{"compound": "YFe₃Ga₂", "space_group": "P6/mmm", "method": "r2SCAN meta-GGA", "average Bader volume per Y atom [Å³]": 15.3, "average Bader volume per Fe atom [Å³]": 15.3, "average Bader volume per Ga atom [Å³]": 15.9}
{"compound": "SrPd₃Al₂", "space_group": "P6/mmm", "method": "r2SCAN meta-GGA", "average Bader volume per Sr atom [Å³]": 18.5, "average Bader volume per Pd atom [Å³]": 24.8, "average Bader volume per Al atom [Å³]": 8.8}
{"compound": "AcZn₃N₃", "space_group": "P6₃/m", "method": "r2SCAN meta-GGA", "average Bader volume per Zn atom [Å³]": 13.9, "average Bader volume per Ac atom [Å³]": 21.0, "average Bader volume per N atom [Å³]": 14.8}
{"compound": "MgCu2In", "space_group": "Fm-3m", "method": "r2SCAN meta-GGA", "average Bader volume per Mg atom [Å³]": 5.7, "average Bader volume per Cu atom [Å³]": 17.9, "average Bader volume per In atom [Å³]": 20.9}
{"compound": "MgCdSnO₄", "space_group": "Imma", "method": "r2SCAN meta-GGA", "average Bader volume per Mg atom [Å³]": 4.8, "average Bader volume per Cd atom [Å³]": 17.0, "average Bader volume per Sn atom [Å³]": 10.2, "average Bader volume per O atom [Å³]": 14.2}
{"compound": "Pt₆Zn₅Ge", "space_group": "Immm", "method": "r2SCAN meta-GGA", "average Bader volume per Pt atom [Å³]": 18.4, "average Bader volume per Zn atom [Å³]": 10.2, "average Bader volume per Ge atom [Å³]": 11.4}
{"compound": "Ba₂PdPt₃As₄", "space_group": "P-4m2", "method": "r2SCAN meta-GGA", "average Bader volume per Ba atom [Å³]": 23.6, "average Bader volume per Pd atom [Å³]": 19.3, "average Bader volume per Pt atom [Å³]": 22.5, "average Bader volume per As atom [Å³]": 19.1}
{"compound": "KSbP2Se6", "space_group": "P21", "method": "r²SCAN+rVV10", "average Bader volume per K atom [Å³]": 21.3, "average Bader volume per Sb atom [Å³]": 23.7, "average Bader volume per P atom [Å³]": 15.1, "average Bader volume per Se atom [Å³]": 33.2}
{"compound": "AgAlGe₂O₆", "space_group": "C2/c", "method": "r2SCAN meta-GGA", "average Bader volume per Ag atom [Å³]": 19.6, "average Bader volume per Al atom [Å³]": 3.6, "average Bader volume per Ge atom [Å³]": 7.8, "average Bader volume per O atom [Å³]": 16.5}
{"compound": "C₁₇H₁₆F₂O₂", "space_group": "P-1", "method": "r²SCAN+rVV10", "average Bader volume per C atom [Å³]": 9.9, "average Bader volume per H atom [Å³]": 6.5, "average Bader volume per O atom [Å³]": 16.8, "average Bader volume per F atom [Å³]": 15.8}
{"compound": "Ba2YAlTe5", "space_group": "Cmc21", "method": "r²SCAN+rVV10", "average Bader volume per Ba atom [Å³]": 28.4, "average Bader volume per Y atom [Å³]": 16.6, "average Bader volume per Al atom [Å³]": 8.9, "average Bader volume per Te atom [Å³]": 47.4}
{"compound": "Zr6FeSi2", "space_group": "P-62m", "method": "r2SCAN meta-GGA", "average Bader volume per Zr atom [Å³]": 17.1, "average Bader volume per Fe atom [Å³]": 22.2, "average Bader volume per Si atom [Å³]": 25.4}